DFT results

Within PBEsol+D3(BJ), InGaAlP3 (space group P3m1) is found to have a calculated band gap of 1.02 eV.